compound  theory  remark  ΔE<sub>seg</sub> (reference: most stable solute site in bulk W, negative = segregation favored) [eV]
F diffusion along the Σ17 (530)[001] symmetric tilt grain boundary in bcc W  r²SCAN  this method missed its lab check  -3.09